[DFT (LDA)] rutile TiO2 with 1 Al for Ti and 1 Ta for Ti in 8 formula units, lowest arrangement found, (110) film at -2% biaxial strain, space group Cm, the ideal rutile cell's axes a ≤ b, single domain at 0 K and fixed strain (remark: the same calculation in r2SCAN+rVV10 missed its lab check; for one orientation of the dopants; the cell is polar, so this may be a frozen ferroelectric's response; undoped rutile TiO2 comes out much too soft): orientationally averaged static dielectric constant = 62.2, static k value in the film thickness direction = 94.4, static ε_r (E ∥ a) = 66.1, static relative permittivity along the b axis = 66.1, static dielectric tensor component ε_cc = 54.4
[PBEsol on rescaled r²SCAN geometries (VASP)] Au [Fm-3m], Hf on Au's site at the intrinsic stacking fault on (111) (remark: not checked against measurements): segregation energy at the site closest to the fault plane (negative = bound) = 0.022 eV, E_seg at the most stable site near the fault, negative for binding = -0.004 eV
[r²SCAN+rVV10] HfCl4 adsorption on the pristine 2×1 diamond(100) surface with symmetric dimers, molecular adsorption, coverage 0.99 nm⁻² (remark: a lower magnetic state wasn't used): deformation energy of the substrate = 0.95 eV, energy cost of distorting the adsorbate from its free geometry to its adsorbed geometry = 1.56 eV, ΔE_int of the deformed adsorbate and slab = -4.12 eV, nonlocal correlation contribution to the adsorption energy (dispersion) = -0.61 eV, change in zero-point energy upon adsorption = 0.03 eV, highest harmonic wavenumber of the adsorbate = 379 1/cm
[ωB97X-D3(BJ)] gaseous V(NEtMe), name: (ethylmethylamido)vanadium: vanadium–nitrogen distance = 1.873 Å
[ωB97X-D3(BJ)] gaseous ZrOCl2, name: dichlorooxozirconium: zirconium–oxygen distance = 1.720 Å, distance from central Zr to ligand Cl = 2.378 Å, Cl–Zr–Cl valence angle = 127 deg, bond angle ∠(Cl–Zr–O) = 115 deg
[LAK on r²SCAN geometries] a-InGaZnO (In:Ga:Zn = 1:1:2), O atom (bonded to 1 Ga and 2 Zn at 1.80 to 1.96 Å), quenched structure 2, no defects (remark: such values missed their lab check; a learned potential made the glass; the sign means little, as η is near 1): ¹⁷O quadrupole coupling constant (C_Q) = -4.14 MHz
[RPBE//rev-vdW-DF2] Ru(chd)(CO)3 adsorbed on Ru(10-11), chd: 1,3-cyclohexadiene (remark: the same calculation in rev-vdW-DF2 missed its lab check; some starts fell apart, so it may be short-lived): adsorbate binding energy (negative = attractive) = -1.57 eV, E_form using solid Ru and CH4, H2O and H2 gases as references = 11.41 eV
[rev-vdW-DF2] F ligand loss on Al/Ni-terminated NiAl(110) (Al(N(CH3)2)F2* → Al(N(CH3)2)F* + F*) (remark: this method puts whole depositions too far uphill): reaction energy for separately adsorbed reactants and products = 0.78 eV
[transition-state theory on HSE06-D3(BJ)//r²SCAN+rVV10] amorphous Si3N4 surface with 4.3 NH2 nm⁻² and 4.3 NH nm⁻², 1,2,4-triazole adsorbed, cell footprint 1.16 nm², gas pressure set to 10 Pa (remark: not checked against measurements; one patch of a glass that a learned potential made; the slab has a lower form): log10 of the equilibrium site occupancy (fraction of sites) by the intact molecule at 250 °C, neglecting reactions = -2.9
[r²SCAN+rVV10] 4-atom molybdenum cluster supported on hydroxylated α-Al2O3(0001) bearing 15.3 bridging OH per square nanometre, minimum-energy surface-parallel geometry (remark: the flat form isn't level): shortest Mo-Mo distance in the cluster = 2.25 Å, minimum distance to surface O atoms = 2.22 Å, total Bader charge of the cluster = 0.24 e, μ_spin(cluster), Hirshfeld = 0.1 μB, adhesion energy of the cluster to the support, without cluster relaxation energy (positive = attractive) = 2.36 eV
[r²SCAN+rVV10] bare TiN(100), reaction [C6H6N]* + SiH2I2 → I* + [C6H6N]SiH2I* at a full inhibitor layer of aniline (bound by aniline → C6H6N* + ½ H2; 4.5 per nm²), less one molecule per cell,, 1.78 nm² cell (remark: not checked against measurements): transition-state energy relative to the separated reactants = 0.48 eV, transition-state energy relative to the adsorbed state = 1.25 eV
[r²SCAN-D4//ωB97X-D3(BJ)] ion-pair process e⁻ + ScCl3(AsH3) → [ScCl3]⁻ + [AsH3]⁺ + e⁻ (gas phase) (remark: not checked against measurements): thermochemical threshold at 0 K = 8.66 eV
[DFT-r2SCAN] AlAs [F-43m], coherent twin boundary on (111), a rotation twin, under 2% compressive biaxial strain in the plane: dilatation normal to the fault plane = 0.007 Å, −eΔφ across the fault, going toward the cation face (φ = electrostatic potential) = 0.016 eV
[scalar-relativistic r²SCAN] P–Fe pair (neutral atoms, isolated), unrestricted formalism, lowest electronic state obtained: excess of α over β electrons at an interatomic distance of 0.5 Å = 3, excess of α over β electrons at an interatomic distance of 0.6 Å = 1, excess of α over β electrons at an interatomic distance of 0.7 Å = 3, excess of α over β electrons at an interatomic distance of 0.8 Å = 3, excess of α over β electrons at an interatomic distance of 0.9 Å = 1, excess of α over β electrons at an interatomic distance of 1 Å = 1
[PBE0-D3(BJ)/SMD//B3LYP-D4] H2PO4⁻-mediated Si–N bond breaking in the Si(OH)3-NH2 cluster model of silicon nitride in water, 3 additional explicit water molecules, 1 M etchant, associative mechanism (remark: this method missed its lab check; ωB97M-V's Si-N barriers are far below those from measured etch rates): Δ‡G at 25 °C (greatest increase from the reactants or any preceding local minimum) = 28.8 kJ/mol, log10 of the Eyring rate constant per bond (s⁻¹) at 25 °C and 1 M etchant = 7.7
[r²SCAN-D4//ωB97X-D3(BJ)] the gas-phase dissociative electron attachment e⁻ + P(CF3)3 → P(CF3)2⁻ + CF3 (remark: not checked against measurements): thermochemical threshold at 0 K = 0.06 eV